At the mBEEF level, CaLaAu2 [Fm-3m, no. 225] shows a density of electronic states g(E) within roughly 0.2 eV on either side of the Fermi level of 0.681 states/eV per atom and an average Fermi velocity of 5.761 10⁵ m/s.
According to DFT (r2SCAN), Sc2HfC2 [Immm, no. 71] (remark: without LO-TO splitting) has an ω_max(Γ) of 635 cm^-1.
According to HISS, Ti5NbN6 [P-3m1, no. 164] has a theoretical E_gap of 0.0 eV.
At the HSE12s level, Pd8TeS [P-4] shows a V/N of 16 Å³/atom.
According to SCAN, RbBiS2 [R3m, no. 160] has a V/N of 29 Å³/atom.
At the DFT-PBEsol level, InGaPAs [R3m, no. 160] (-4.5% biaxial strain parallel to (0001)) shows a V/N of 22 Å³/atom.
At the DFT-PBEsol level, La2Zr2O5Se2 [I4/mmm, no. 139] (at p = 6 GPa) (remark: without LO-TO splitting) shows an ω_max(Γ) of 863 cm^-1.
At the hybrid DFT (HSE06) level, Ba2Pd2Si3Ge3 [C2, no. 5] shows a V/N of 21 Å³/atom.
According to PBEsol+D3(BJ), Ag2Ga2STe3 [P3m1] has a theoretical E_gap of 0.0 eV.
According to MS-B86bl, Ti2IrSi2 [P4/mbm] has a density of electronic states g(E) within roughly 0.2 eV on either side of the Fermi level of 0.480 states/eV per atom.
At the r2SCAN+D3(BJ)-ATM level, SrNbNO2 [P4mm, no. 99] shows a lowest q = 0 optical phonon frequency ν_opt (minus sign if imaginary) of 140.1 cm^-1, a mean electronic dielectric constant ε∞ of 5.068, a n_avg (long-wavelength limit, mean over directions) of 2.251 and an optical anisotropy Δn (ne − no) of 0.085.
According to DFT (r2SCAN), Au3Ag [I4/mmm, no. 139] has an ab-plane electron-phonon resistivity at 300 K of 3.440 uOhm cm, a phonon-limited resistivity along the c axis at 300 K of 3.226 uOhm cm, a λe-ph of 0.204 and an electronic mean free path at T = 300 K of 29.07 nm.
According to MACE-MPA-0 (machine-learned potential), FeMoAl [P-3m1] (remark: not the ground state) has a ΔEf of -0.1 eV atom⁻¹.
At the PET-MAD-S 1.6 (machine-learned potential) level, V2PdN [P63/mmc, no. 194] (remark: without LO-TO splitting) shows an ω_max(Γ) of 629 cm^-1.
According to DFT (r2SCAN), MgZrRu4 [F-43m] (remark: without LO-TO splitting) has an ω_max(Γ) of 311 cm^-1.
According to DFT (r2SCAN), KLi2Sb [R-3m, no. 166] has a ΔEf of -0.7 eV atom⁻¹.